Calculated properties

compound & symmetry & case & functional & remark & result \\
\hline
Pd7InGe2 & Fmmm, No. 69 & As_Ge defect, 1/6 substitution & r²SCAN+SOC & doubtful: it includes the strain energy of another functional's geometry & energy of substitution 0.22 eV \\
Mg3CdS4 & P-43m, No. 215 & Ga_Cd defect, 1/8 substitution & HSE06 hybrid DFT & doubtful: it includes the strain energy of another functional's geometry & energy of substitution 1.43 eV \\
HfZr2Se3Te3 & - & Sb_Te defect (site 3 of 3) in a sheet, 1/9 substitution & optB88-vdW & - & electronic density of states near the Fermi level (within about 0.4 eV) 0.213 states/eV per atom \\
SnPt2STe3Se2 & Cm, No. 8 & - & MS1 & - & electronic density of states near the Fermi level (within about 0.4 eV) 0.215 states/eV per atom \\
Mg5Sb & Cmmm, No. 65 & (100) surface, 6.6 Å thick film & DFT-LDA & - & workfunction 3.49 eV \\
Nb2Ni3Si & P6_3/mmc, No. 194 & - & r2SCAN meta-GGA & - & cell parameter a 4.826 angstrom; lattice constant c 7.641 angstrom \\
BaSr2CaMg4Co4Ga8 & I4/mmm, No. 139 & - & MACE-MPA-0 (machine-learned potential) & - & Voigt–Reuss–Hill shear modulus 29.59 GPa; E_VRH 74.84 GPa; max. Γ phonon freq. (computed cell) 351.1 cm^-1; alloy formation enthalpy from the P4/mmm parent compounds BaSrMg2Co2Ga4 and SrCaMg2Co2Ga4 0.323 meV/atom; Poisson's ratio (Voigt–Reuss–Hill average) 0.265; polycrystalline P-wave velocity 4.366 km/s \\
RuCoGaSi & F-43m, No. 216 & neutral Ga_Si defect, periodic cell with 32 atoms & DFT (PBEsol) & - & electronic density of states near the Fermi level (within about 0.4 eV) 0.410 states/eV per atom \\
SrCaAg2 & - & (110)-oriented slab, thickness: approx. 11 Å & DFT (PBEsol) & - & workfunction 2.68 eV \\
Ti4Co3 & R-3 & - & DFT (PBEsol) & - & cell parameter a 11.13 angstrom; lattice constant c 5.100 angstrom \\
PtTe & R-3m, No. 166 & Sn_Te defect, 1/14 substitution & r²SCAN+D3(BJ) & - & electronic density of states near the Fermi level (within about 0.4 eV) 0.428 states/eV per atom \\
Be2ZnSe3 & Cc, No. 9 & (010) surface, 5.6 Å thick film & HSEsol & - & calculated Eg^dir 3.101 eV \\